DFT results

GGA-PBEsol run on MoRu3NiSi7 [Pmm2, #25] finished: N(E) within ~0.4 eV of EF = 0.458 states/eV per atom